{"compound": "alpha-MoSi2", "system": "Ti_Mo", "method": "DFT-r2SCAN", "remark": "not checked against measurements", "relaxation volume [Å³]": 1.1, "slope of the formation energy with tensile biaxial strain in the (001) plane [meV/%]": 30, "slope of the formation energy with tensile strain under uniaxial stress along [100] [meV/%]": 11}
{"compound": "W", "space_group": "Im-3m", "system": "interstitial I, most stable site, I next to 9 W, host W displaced off the lattice sites", "method": "DFT-r2SCAN", "remark": "rough, from a coarse k-mesh", "relaxation volume [Å³]": 32.1}
{"compound": "baddeleyite-type HfO2", "system": "(Al_Hf + V_O) complex, in its lowest form at each charge", "method": "DD-r²SCAN", "remark": "not checked against measurements", "relaxation volume (charge -1, Fermi level at the valence band top) [Å³]": -3.8, "relaxation volume (charge -1, Fermi level at the conduction band bottom) [Å³]": -5.1, "slope of the formation energy with tensile biaxial strain in the (001) plane (charge -1, Fermi level at the valence band top) [meV/%]": 135, "slope of the formation energy with tensile strain under uniaxial stress along [100] (charge -1, Fermi level at the valence band top) [meV/%]": -22}
{"compound": "InGaZnO4", "space_group": "P2/m", "system": "Cr_Ga, with its cations ordered, in its lowest form at each charge", "method": "DFT-r2SCAN", "remark": "not checked against measurements", "relaxation volume (charge +1, Fermi level at the valence band top) [Å³]": 1.2, "relaxation volume (charge +1, Fermi level at the conduction band bottom) [Å³]": 4.4}
{"compound": "monoclinic ZrO2", "system": "(C_O + H_i) complex, in its lowest form at each charge", "method": "DFT-r2SCAN", "remark": "not checked against measurements", "relaxation volume (charge -1, Fermi level at the valence band top) [Å³]": 8.8, "relaxation volume (charge -1, Fermi level at the conduction band bottom) [Å³]": 8.6, "slope of the formation energy with tensile biaxial strain in the (001) plane (charge -1, Fermi level at the valence band top) [meV/%]": -118, "slope of the formation energy with tensile strain under uniaxial stress along [100] (charge -1, Fermi level at the valence band top) [meV/%]": -76}
{"compound": "TiN", "space_group": "Fm-3m", "system": "B_i, another low site, B next to 4 N, 1.84 Å from the nearest ideal N site", "method": "DFT-r2SCAN", "remark": "rough, from a coarse k-mesh", "relaxation volume [Å³]": 8.7}
{"compound": "beta-SiC", "system": "N_i, in its lowest form at each charge", "method": "DFT-HSE06", "remark": "the spin is unsure; not checked against measurements", "relaxation volume (charge +1, Fermi level at the valence band top) [Å³]": 10.4, "relaxation volume (charge +1, Fermi level at the conduction band bottom) [Å³]": 9.9, "slope of the formation energy with tensile biaxial strain in the (001) plane (charge +1, Fermi level at the valence band top, minimum over orientations) [meV/%]": -348, "slope of the formation energy with tensile biaxial strain in the (001) plane (charge +1, Fermi level at the valence band top, maximum over orientations) [meV/%]": -33, "slope of the formation energy with tensile strain under uniaxial stress along [110] (charge +1, Fermi level at the valence band top, minimum over orientations) [meV/%]": -184, "slope of the formation energy with tensile strain under uniaxial stress along [110] (charge +1, Fermi level at the valence band top, maximum over orientations) [meV/%]": -5}
{"compound": "monoclinic Ga2O3", "system": "S_i, in the lowest form on its migration path", "method": "DFT-r2SCAN", "remark": "a rival form or path lies close; not checked against measurements", "relaxation volume (charge +2, Fermi level at the valence band top) [Å³]": 20.8, "relaxation volume (charge +2, Fermi level at the conduction band bottom) [Å³]": 35.2}